tetrafluoroethylene (P2₁/c, monoclinic), pressurized to 2 GPa | HSE06+D3 | volume: 11.4 Å³/atom
RbAgH3 (I4/mmm) | DFT (PBEsol) | volume: 14.6 Å³/atom
In3AlP3As (Amm2) | GAM | volume: 25.7 Å³/atom
P₂V₃Zr (I4mm, tetragonal) | hybrid DFT (HSE06) | volume: 14.0 Å³/atom
InPdPtTi (F4̄3m, cubic) | BEEF-vdW | volume: 17.1 Å³/atom
CoPtSi₄ (P4/mmm, tetragonal), pressurized to 3 GPa | BLYP | volume: 15.2 Å³/atom
AlCaGaS₄ (P4/nbm, tetragonal) | PET-OMAD-S (machine-learned potential) | volume: 21.2 Å³/atom
Pt3Cu (P4/mmm) | DFT (PBEsol) | volume: 14.1 Å³/atom
Mo₃N₅Ta₂ (P6̄m2, hexagonal) | AM05 | volume: 10.2 Å³/atom
Ba₂STe (R3m, rhombohedral) | DFT (LDA) | volume: 35.6 Å³/atom
Ca₂Mg₄SSe₅ (P1̄, triclinic) | DFT (PBEsol) | volume: 21.5 Å³/atom
Mg5STe4 (I-4) | PBEsol+D3(BJ) | volume: 29.7 Å³/atom
BeSe₃Zn₂ (P3m1, trigonal), pressurized to 1 GPa | PBEsol+U+D3(BJ)-ATM | volume: 19.9 Å³/atom
AsBiTe₄Tl₂ (P2/m, monoclinic) | PET-OMat-S (machine-learned potential) | volume: 34.0 Å³/atom
C₂GeSi₁₁ (R3m, rhombohedral) | r2SCAN+rVV10 | volume: 17.4 Å³/atom
BaSr2CaO4 (Cmmm), -0.8% biaxial strain in the (001) plane | MS2 | volume: 17.1 Å³/atom